First-principles data

polar orthorhombic (Pca21) ZrO2 with Ti on 6.25% of the cation sites, stress-free, one quasi-random Zr30Ti2O64 cell, uniform polarization reversal through the tetragonal structure by HSE06 on r2SCAN+rVV10 geometries (remark: not checked against measurements) -> switching barrier 35.2 meV per formula unit
Cl substituting for Al at the non-ground-state (metastable) Σ5 (310)[001] symmetric tilt boundary in θ-CuAl2, substituting for Al 1.7 Å from the boundary plane, one solute atom per 0.91 nm² by r²SCAN (remark: not checked against measurements; a lower structure may exist; the solute relaxes over 1 Å off that site) -> segregation energy from a substitutional site in bulk CuAl2 (negative if bound) -0.80 eV
free-standing (110) slab of cubic (Fm-3m) HfO2 with 7 cation layers, bare, held to its symmetry by one-shot HSE06 on r2SCAN+rVV10 orbitals and geometries (remark: this method missed its lab check; keeps its phase only while its symmetry is held; the k-mesh can miss a band edge) -> ionisation energy (from the bulk band edge, mean of both faces) 6.29 eV
amorphous SiO2 surface with 4.1 OH nm⁻², etch step (*O)3SiF + HF(g) → (*O)2SiF2 + *OH (HF breaking the Si-O back bond, with a neighbouring group of the surface as the proton's relay), at a site where one Si atom starts bonded to F at 1.59, O at 1.60, O at 1.63, O at 1.63 Å, 1.45 nm² cell by ωB97M-V//r2SCAN+rVV10 (remark: not checked against measurements; one patch of a glass that a learned potential made; one site of one small amorphous model; the reference surface relaxed to a lower form; the surface is metastable, as it has a lower form) -> adsorption energy before reaction (negative if bound) -0.62 eV, reaction energy (from the separated reactants to the product) -1.47 eV, reaction energy (from the separated reactants to the product, at the best site found) -1.61 eV
the aqueous cleavage of the Si-N bond of Si(OH)3-NHSiH3 (a cluster model of silicon nitride) by F⁻, 3 further explicit waters, etchant at 1 mol/L, associative path by ωB97M-V/SMD//B3LYP-D4 (remark: this method missed its lab check; ωB97M-V's Si-N barriers are far below those from measured etch rates) -> gas-phase electronic part of the Gibbs energy barrier at 25 °C -80.2 kJ/mol, continuum solvation part of the Gibbs energy barrier at 25 °C 67.2 kJ/mol, zero-point part of the Gibbs energy barrier at 25 °C 11.1 kJ/mol, thermal enthalpy part of the Gibbs energy barrier at 25 °C -9.2 kJ/mol, entropic (-TΔS) part of the Gibbs energy barrier at 25 °C 75.8 kJ/mol
AlAs, zinc incorporated on the aluminum sublattice, charge -1, no free-carrier scattering, 1e20 defects/cm³ by r2SCAN + T-matrix and Boltzmann transport (remark: this method missed its lab check on dopants that give free carriers; the defect's scattering is probably a little low) -> lattice thermal conductivity at 300 K (free paths limited by boundaries to 20 nm) 7.61 W/(m K), lattice thermal conductivity at 300 K (free paths limited by boundaries to 100 nm) 17.1 W/(m K), lattice thermal conductivity at 300 K (free paths limited by boundaries to 1000 nm) 32.9 W/(m K)
anatase TiO2 with 1 Ti replaced by Be plus 1 Be interstitial per 8 f.u., lowest arrangement found, stress-free, space group P1, the ideal anatase cell's axes a ≤ b, single domain at 0 K and fixed strain by r2SCAN+rVV10 with PBEsol's Born charges and ε∞ (remark: this method missed its lab check; the cell is polar, so this may be a frozen ferroelectric's response) -> permittivity between fields of ±1 MV/cm (along b) 54.9, polarization induced by 1 MV/cm (along b, in the stiffer sense) 4.54 μC/cm², energy density stored at 1 MV/cm (along b, in the stiffer sense) 2.23 J/cm³, polarization induced by 1 MV/cm (along b, in the softer sense) 5.00 μC/cm², energy density stored at 1 MV/cm (along b, in the softer sense) 2.55 J/cm³
Ti replacing Ga, plus added H, near the interface of an amorphous HfO2 layer on amorphous InGa3Zn2O8, 3.0 Å into the amorphous InGa3Zn2O8 from interface 1 by HSE06 (remark: one site in one model; includes a wider rearrangement of the stack; not checked against measurements) -> binding energy (positive if bound) relative to interstitial H 4.9 Å into the amorphous InGa3Zn2O8 (Fermi level at the VBM of amorphous InGa3Zn2O8) 0.01 eV, binding energy (positive if bound) relative to interstitial H 4.9 Å into the amorphous InGa3Zn2O8 (Fermi level at mid-gap of amorphous InGa3Zn2O8) 0.01 eV, binding energy (positive if bound) relative to interstitial H 4.9 Å into the amorphous InGa3Zn2O8 (Fermi level at the CBM of amorphous InGa3Zn2O8) 0.01 eV
low-density amorphous InGaZnO4 (5.53 g/cm³), Zn atom (bonded to 3 O; to 4 O without the defect; 2.58 Å from the defect) at an O vacancy holding two H (charge 0; as two H on metals; the missing O was bonded to 1 In, 1 Ga and 1 Zn; nearest metals Zn at 2.6 Å, In at 2.6 Å, Ga at 2.7 Å, Zn at 2.9 Å and Zn at 3.2 Å) by LAK on r2SCAN geometries (remark: such values missed their lab check; a learned potential made the glass) -> quadrupole coupling C_Q of ⁶⁷Zn 46.9 MHz
the aqueous cleavage of the Si-N bond of Si(NH2)2F-NHSiH3 (a cluster model of silicon nitride) by F⁻, 2 further explicit waters, etchant at 1 mol/L, associative path by ωB97M-V/SMD//B3LYP-D4 (remark: this method missed its lab check) -> Gibbs energy of the third intermediate relative to the separated reactants (adduct, 25 °C) 13.6 kJ/mol, Gibbs energy of the fourth intermediate relative to the separated reactants (adduct, 25 °C) 49.9 kJ/mol, Gibbs energy of the fifth transition state relative to the separated reactants (Si-N breaks and H transfer, 25 °C) 55.3 kJ/mol, Gibbs energy of the product complex relative to the separated reactants (25 °C) -25.6 kJ/mol
gas-phase reaction HfCpCl3 + Si(OCH3)(OSiH3)3 → Hf(OSi(OSiH3)3)CpCl2 + CH3Cl, second reactant: a molecular model of a methoxy group; surface modeled: silica by transition-state theory with Eckart tunneling on PW6B95-D3(BJ)//ωB97X-D3(BJ) (remark: not checked against measurements) -> log10 of the rate constant in cm³ molecule⁻¹ s⁻¹ (100 °C, high-pressure limit) -42.1, log10 of the rate constant in cm³ molecule⁻¹ s⁻¹ (200 °C, high-pressure limit) -37.0, log10 of the rate constant in cm³ molecule⁻¹ s⁻¹ (300 °C, high-pressure limit) -33.6, log10 of the rate constant in cm³ molecule⁻¹ s⁻¹ (400 °C, high-pressure limit) -31.1
gaseous CoCp2, name: bis(cyclopentadienyl)cobalt by PBE0-D3(BJ)//ωB97X-D3(BJ) (remark: not checked against measurements; a ground state's spin is unsure) -> vertical electron affinity 0.32 eV, adiabatic electron affinity 0.76 eV
amorphous SiOₓ with x = 1.75 (modelled as Si40O70), reaction Si-O + HF → Si-F + H-O of one molecule with one Si-O bond, at one 1.63 Å bond picked for a low product, with the attacked Si bonded to 4 O, and the leaving O to 2 Si at an angle of 139° to the bond, at the transition state by r2SCAN+rVV10 (remark: the glass is a bond-switching model) -> imaginary wavenumber with the rest of the glass held still 456 cm-1, distance from the attacked Si to the leaving O 1.81 Å, distance from the attacked Si to the molecule's F 1.93 Å, distance from the molecule's F to the transferred H 1.18 Å, distance from the leaving O to the transferred H 1.18 Å
Cl-atom loss on electron ionization of gaseous CoF2Cl (products: CoF2⁺ + Cl + 2 e⁻) by B2GP-PLYP-D3(BJ)//ωB97X-D3(BJ) (remark: not checked against measurements) -> thermochemical threshold energy at 0 K 13.04 eV
amorphous Al2O3 with 7.2 OH per nm², surface O atom (bonded to H and 2 Al; donating an H bond to O; 2.5 Å below the adsorbate-free surface's top heavy atom) beside intact adsorbed SiCl2, coverage 0.90 per nm² by r2SCAN on r2SCAN+rVV10 geometries (remark: one small patch, and a learned potential made the glass; the surface is metastable, as it has a lower form; at best metastable, as a reacted form is lower; a bond of the surface opens) -> Bader charge of O (ground state) -1.61 e, Bader charge of O (with the core hole, counting its charge) -0.98 e
neutral Ne atom interacting with a neutral Ru atom in vacuum, lowest electronic state found by scalar-relativistic r2SCAN -> highest occupied orbital energy (1.1 Å apart) -4.43 eV, highest occupied orbital energy (1.2 Å apart) -4.41 eV, highest occupied orbital energy (1.3 Å apart) -4.38 eV, highest occupied orbital energy (1.4 Å apart) -3.89 eV, highest occupied orbital energy (1.5 Å apart) -3.98 eV, highest occupied orbital energy (1.6 Å apart) -3.88 eV